With r2SCAN+rVV10, we obtain for tetragonal P42/nmc ZrO<sub>2</sub> with Sc substituting 6.25% of the cation sites and F substituting 3.12% of the anion sites (fully relaxed, single Zr<sub>30</sub>Sc<sub>2</sub>O<sub>62</sub>F<sub>2</sub> SQS) (remark: this method missed its lab check) a mean strain-clamped static permittivity, electronic plus ionic of 48.6, a smallest principal component of the clamped static dielectric tensor of 18.5, an intermediate principal clamped static permittivity ε^S of 59.9 and a maximum principal static dielectric constant, strain-clamped of 67.5.
With GGA-PBEsol, we obtain for Ruddlesden-Popper Sr<sub>2</sub>TiO<sub>4</sub> with Sr-site Pb substitution (x = 1/4 per formula unit) (stress-free, space group Cm, the ideal Ruddlesden-Popper cell's axes a ≤ b, single domain at 0 K and fixed strain) (remark: the same calculation in r2SCAN+rVV10 missed its lab check; the cell is polar, so this may be a frozen ferroelectric's response) a mean static dielectric constant ε<sub>0</sub> of 69.4, a static dielectric tensor component ε<sub>aa</sub> of 103, a b-axis static dielectric constant of 82.0 and a static permittivity ε<sub>c</sub> of 23.6.
Calculations on scandium-doped tetragonal Hf<sub>0.5</sub>Zr<sub>0.5</sub>O<sub>2</sub> (space group P42/nmc) with Sc on 6.25% of its cation sites and compensating vacancies on 1.56% of its O sites (lattice-matched to the polar phase's (111) plane under -2% biaxial strain, own minimum-energy orientation, cation disorder from a single Hf<sub>15</sub>Zr<sub>15</sub>Sc<sub>2</sub>O<sub>63</sub> SQS) with DFT-LDA (remark: the same calculation in r2SCAN+rVV10 missed its lab check) yield a mean strain-clamped static permittivity, electronic plus ionic of 45.8, an out-of-plane static permittivity at fixed strain, fourfold axis about 55° from the film normal of 65.8, a smallest principal component of the clamped static dielectric tensor of 20.4, an intermediate principal clamped static permittivity ε^S of 35.3 and a maximum principal static dielectric constant, strain-clamped of 81.7.
With r2SCAN+rVV10, we obtain for ZrO<sub>2</sub> with the tetragonal P42/nmc structure (coherent with the (111) plane of the polar phase at 0% biaxial strain, in its own most stable orientation) (remark: this method missed its lab check) a mean strain-clamped static permittivity, electronic plus ionic of 49.1, an out-of-plane static permittivity at fixed strain, fourfold axis about 55° from the film normal of 50.9, a smallest principal component of the clamped static dielectric tensor of 18.1, an intermediate principal clamped static permittivity ε^S of 60.8 and a maximum principal static dielectric constant, strain-clamped of 68.3.
With r²SCAN, we obtain for HfO<sub>2</sub>:Zn (9.38 cat%) in the monoclinic P21/c phase with compensating V_O on 4.69% of sites (fully relaxed, single Hf<sub>29</sub>Zn<sub>3</sub>O<sub>61</sub> SQS) a mean strain-clamped static permittivity, electronic plus ionic of 17.3, a smallest principal component of the clamped static dielectric tensor of 15.2, an intermediate principal clamped static permittivity ε^S of 18.3 and a maximum principal static dielectric constant, strain-clamped of 18.5.
With r²SCAN, we obtain for ZrO<sub>2</sub> (polar orthorhombic, No. 29) doped with Al and W on 6.25% and 3.12% of the cation sites respectively (fully relaxed, single Zr<sub>29</sub>Al<sub>2</sub>WO<sub>64</sub> SQS) a mean strain-clamped static permittivity, electronic plus ionic of 29.6, a low-frequency dielectric constant along [100], the long axis, at constant strain of 20.8, a static dielectric tensor component ε<sub>22</sub> at constant strain of 31.3 and a static dielectric constant parallel to the polarization axis c at constant strain of 36.8.
Calculations on polar orthorhombic (Pca21) Hf0.5Zr0.5O2 with Cr on 6.25% of the cation sites and compensating vacancies on 1.56% of the O sites (stress-free, one quasi-random Hf15Zr15Cr2O63 cell) with HSE yield a mean strain-clamped static permittivity, electronic plus ionic of 22.2, a low-frequency dielectric constant along [100], the long axis, at constant strain of 19.2, a static dielectric tensor component ε<sub>22</sub> at constant strain of 23.5 and a static dielectric constant parallel to the polarization axis c at constant strain of 23.9.
Calculations on a (001) superlattice of rock-salt MgO and BeO (5 and 1 cation planes in turn, stress-free, space group P21, pseudocubic axes a ≤ b, single domain at 0 K and fixed strain) with r2SCAN+rVV10 with PBEsol's Born charges and ε∞ (remark: not checked against measurements; functionals give different space groups; r2SCAN+rVV10 misses the rise in permittivity seen in real (Be,Mg)O films) yield a mean static dielectric constant ε<sub>0</sub> of 10.0, an out-of-plane static dielectric constant of 11.5, a static dielectric tensor component ε<sub>aa</sub> of 9.18, a b-axis static dielectric constant of 9.41 and a static permittivity ε<sub>c</sub> of 11.5.
With DFT-LDA, we obtain for barium-doped HfO<sub>2</sub> in the polar Pca2_1 phase, Ba on 3.12% of cation sites with compensating V_O on 1.56% of O sites ((111) film, ε<sub>xx</sub> = ε<sub>yy</sub> = -2%, single SQS cell (Hf<sub>31</sub>BaO<sub>63</sub>)) (remark: not checked against measurements) a mean strain-clamped static permittivity, electronic plus ionic of 20.6, a clamped out-of-plane dielectric constant of the film (static) of 21.9, a direction-averaged optical permittivity of 5.17, a low-frequency dielectric constant along [100], the long axis, at constant strain of 18.4, a static dielectric tensor component ε<sub>22</sub> at constant strain of 21.4 and a static dielectric constant parallel to the polarization axis c at constant strain of 21.9.
With DFT-LDA, we obtain for monoclinic (P21/c) Hf0.5Zr0.5O2 with N on 1.56% of the anion sites and F on 1.56% of the anion sites (fully relaxed, single Hf<sub>16</sub>Zr<sub>16</sub>O<sub>62</sub>NF SQS) a mean strain-clamped static permittivity, electronic plus ionic of 18.3, a smallest principal component of the clamped static dielectric tensor of 15.1, an intermediate principal clamped static permittivity ε^S of 19.1 and a maximum principal static dielectric constant, strain-clamped of 20.7.
With GGA-PBEsol, we obtain for rutile TiO<sub>2</sub> with 2 Ti replaced by Ga and 2 O by Cl in a supercell of 8 formula units (Cm symmetry, lowest in energy of the configurations tested, zero-stress cell, axes as in ideal rutile (a ≤ b), single domain at constant strain and 0 K) (remark: the same calculation in r2SCAN+rVV10 missed its lab check; the cell is polar, so this may be a frozen ferroelectric's response; undoped rutile TiO2 comes out much too soft) a mean static dielectric constant ε<sub>0</sub> of 38.2, a static dielectric tensor component ε<sub>aa</sub> of 34.9, a b-axis static dielectric constant of 34.9 and a static permittivity ε<sub>c</sub> of 44.8.
Calculations on lanthanum-doped Hf<sub>0.5</sub>Zr<sub>0.5</sub>O<sub>2</sub> in the polar Pca2_1 phase, La on 6.25% of cation sites with compensating V_O on 1.56% of O sites ((111) film, ε<sub>xx</sub> = ε<sub>yy</sub> = -1%, single SQS cell (Hf<sub>15</sub>Zr<sub>15</sub>La<sub>2</sub>O<sub>63</sub>)) with DFT-LDA (remark: not checked against measurements) yield a mean strain-clamped static permittivity, electronic plus ionic of 23.2, a clamped out-of-plane dielectric constant of the film (static) of 23.8, a direction-averaged optical permittivity of 5.30, a low-frequency dielectric constant along [100], the long axis, at constant strain of 20.5, a static dielectric tensor component ε<sub>22</sub> at constant strain of 24.4 and a static dielectric constant parallel to the polarization axis c at constant strain of 24.6.
Calculations on aluminum and tantalum co-doped HfO<sub>2</sub>, monoclinic P21/c polymorph, 6.25% and 6.25% of cation sites respectively (lattice-matched to the polar phase's (001) plane under +2% biaxial strain, own minimum-energy orientation, cation disorder from a single Hf<sub>28</sub>Al<sub>2</sub>Ta<sub>2</sub>O<sub>64</sub> SQS) with GGA-PBEsol (remark: not checked against measurements) yield a mean strain-clamped static permittivity, electronic plus ionic of 18.9, an ε<sub>zz</sub>(0) at fixed strain, z along the film normal, long and twofold axes perpendicular to z of 21.4, a direction-averaged optical permittivity of 4.94, a smallest principal component of the clamped static dielectric tensor of 15.9, an intermediate principal clamped static permittivity ε^S of 19.2 and a maximum principal static dielectric constant, strain-clamped of 21.5.
With r2SCAN+rVV10, we obtain for t-phase ZrO<sub>2</sub> (space group P42/nmc) with 6.25 cation% Y and 6.25 cation% Ta (lattice-matched to the polar phase's (001) plane under 0% biaxial strain, own minimum-energy orientation, cation disorder from a single Zr<sub>28</sub>Y<sub>2</sub>Ta<sub>2</sub>O<sub>64</sub> SQS) (remark: this method missed its lab check) a mean strain-clamped static permittivity, electronic plus ionic of 57.7, a static κ normal to the film at fixed strain, in-plane fourfold axis of 86.5, a smallest principal component of the clamped static dielectric tensor of 19.6, an intermediate principal clamped static permittivity ε^S of 66.8 and a maximum principal static dielectric constant, strain-clamped of 86.7.
With r²SCAN, we obtain for monoclinic (P21/c) ZrO2 with Sb on 6.25% of the cation sites and compensating vacancies on 1.56% of the O sites (stress-free, one quasi-random Zr30Sb2O63 cell) a mean strain-clamped static permittivity, electronic plus ionic of 21.1, a smallest principal component of the clamped static dielectric tensor of 18.1, an intermediate principal clamped static permittivity ε^S of 22.1 and a maximum principal static dielectric constant, strain-clamped of 23.1.
With r2SCAN+rVV10 with PBEsol's Born charges and ε∞, we obtain for Be-doped rutile TiO<sub>2</sub> with 1 Be replacing Ti and 2 interstitial H per 8 formula units (lowest-energy configuration found, relaxed to zero stress, space group P1, ideal rutile axes with a ≤ b, single domain at 0 K and constant strain) (remark: this method missed its lab check; the rutile cell is partly reconstructed; the cell is polar, so this may be a frozen ferroelectric's response; undoped rutile TiO2 comes out much too soft) a mean static dielectric constant ε<sub>0</sub> of 53.4, a static dielectric tensor component ε<sub>aa</sub> of 47.7, a b-axis static dielectric constant of 63.5 and a static permittivity ε<sub>c</sub> of 48.9.
With r²SCAN, we obtain for polar orthorhombic (Pca21) HfO2 with Ca on 3.12% of the cation sites and compensating vacancies on 1.56% of the O sites ((001) film at -2% biaxial strain, one quasi-random Hf31CaO63 cell) (remark: not checked against measurements) a mean strain-clamped static permittivity, electronic plus ionic of 20.0, a clamped out-of-plane dielectric constant of the film (static) of 21.4, a direction-averaged optical permittivity of 4.66, a low-frequency dielectric constant along [100], the long axis, at constant strain of 17.8, a static dielectric tensor component ε<sub>22</sub> at constant strain of 20.6 and a static dielectric constant parallel to the polarization axis c at constant strain of 21.4.
Calculations on Hf<sub>0.5</sub>Zr<sub>0.5</sub>O<sub>2</sub> with the tetragonal P42/nmc structure (lattice-matched to the polar phase's (011) plane under 0% biaxial strain, own minimum-energy orientation, cation disorder from a single Hf<sub>16</sub>Zr<sub>16</sub>O<sub>64</sub> SQS) with GGA-PBEsol (remark: the same calculation in r2SCAN+rVV10 missed its lab check; functionals disagree widely) yield a mean strain-clamped static permittivity, electronic plus ionic of 74.9, a static κ normal to the film at fixed strain, in-plane fourfold axis of 108.9, a smallest principal component of the clamped static dielectric tensor of 18.5, an intermediate principal clamped static permittivity ε^S of 97.2 and a maximum principal static dielectric constant, strain-clamped of 108.9.
Calculations on SrTiO<sub>3</sub> perovskite ((111) film at +1% biaxial strain, space group P1, pseudocubic axes a ≤ b ≤ c, single domain at 0 K and fixed strain) with GGA-PBEsol (remark: the same calculation in r2SCAN+rVV10 missed its lab check; a very soft mode makes the permittivity uncertain normal to the film; functionals disagree over twofold along one direction; functionals disagree on how polar it is; the cell is polar, so this may be a frozen ferroelectric's response; omits the quantum motion that keeps real SrTiO3 non-polar) yield a mean static dielectric constant ε<sub>0</sub> of 247, a static dielectric constant perpendicular to the film of 166, a static dielectric tensor component ε<sub>aa</sub> of 162, a b-axis static dielectric constant of 254 and a static permittivity ε<sub>c</sub> of 324.
With r²SCAN, we obtain for Ti-doped tetragonal HfO<sub>2</sub> (P42/nmc) with 6.25% of the cation sites substituted (lattice-matched to the polar phase's (111) plane under 0% biaxial strain, own minimum-energy orientation, cation disorder from a single Hf<sub>30</sub>Ti<sub>2</sub>O<sub>64</sub> SQS) (remark: the same calculation in r2SCAN+rVV10 missed its lab check; the tetragonal cell is distorted, and is tetragonal only on average; functionals disagree widely) a mean strain-clamped static permittivity, electronic plus ionic of 72.3, an out-of-plane static permittivity at fixed strain, fourfold axis about 55° from the film normal of 41.1, a smallest principal component of the clamped static dielectric tensor of 18.5, an intermediate principal clamped static permittivity ε^S of 51.6 and a maximum principal static dielectric constant, strain-clamped of 146.8.
Calculations on calcium-doped Hf<sub>0.5</sub>Zr<sub>0.5</sub>O<sub>2</sub> in the polar Pca2_1 phase, Ca on 3.12% of cation sites with compensating V_O on 1.56% of O sites ((111) film, ε<sub>xx</sub> = ε<sub>yy</sub> = 0%, single SQS cell (Zr<sub>16</sub>Hf<sub>15</sub>CaO<sub>63</sub>)) with GGA-PBEsol (remark: not checked against measurements) yield a mean strain-clamped static permittivity, electronic plus ionic of 24.4, a clamped out-of-plane dielectric constant of the film (static) of 24.7, a direction-averaged optical permittivity of 5.26, a low-frequency dielectric constant along [100], the long axis, at constant strain of 21.2, a static dielectric tensor component ε<sub>22</sub> at constant strain of 26.2 and a static dielectric constant parallel to the polarization axis c at constant strain of 25.6.
Calculations on rutile TiO<sub>2</sub> with 2 Ti replaced by Ga and 1 oxygen vacancy in a supercell of 8 formula units (most energetically favorable configuration examined, (110) film with -2% biaxial misfit strain, symmetry Cm, ideal rutile parent-cell axes a ≤ b, constant-strain monodomain response at 0 K) with r2SCAN+rVV10 with PBEsol's Born charges and ε∞ (remark: this method missed its lab check; for one orientation of the dopants; undoped rutile TiO2 comes out much too soft) yield a mean static dielectric constant ε<sub>0</sub> of 65.0, a static dielectric constant perpendicular to the film of 121, a static dielectric tensor component ε<sub>aa</sub> of 79.8, a b-axis static dielectric constant of 79.8 and a static permittivity ε<sub>c</sub> of 35.5.
With DFT-LDA, we obtain for a (001) superlattice of anatase TiO2 and HfO2 (1 and 1 cation planes in turn, stress-free, space group C2, the ideal anatase cell's axes a ≤ b, single domain at 0 K and fixed strain) (remark: the same calculation in r2SCAN+rVV10 missed its lab check; the cell is polar, so this may be a frozen ferroelectric's response) a mean static dielectric constant ε<sub>0</sub> of 48.5, an out-of-plane static dielectric constant of 21.9, a static dielectric tensor component ε<sub>aa</sub> of 61.6, a b-axis static dielectric constant of 61.6 and a static permittivity ε<sub>c</sub> of 22.2.
Calculations on magnesium-doped HfO<sub>2</sub> in the polar Pca2_1 phase, Mg on 3.12% of cation sites with compensating V_O on 1.56% of O sites ((111) film, ε<sub>xx</sub> = ε<sub>yy</sub> = +2%, single SQS cell (Hf<sub>31</sub>MgO<sub>63</sub>)) with r2SCAN+rVV10 (remark: not checked against measurements) yield a mean strain-clamped static permittivity, electronic plus ionic of 23.1, a clamped out-of-plane dielectric constant of the film (static) of 21.6, a direction-averaged optical permittivity of 4.65, a low-frequency dielectric constant along [100], the long axis, at constant strain of 19.6, a static dielectric tensor component ε<sub>22</sub> at constant strain of 25.0 and a static dielectric constant parallel to the polarization axis c at constant strain of 24.6.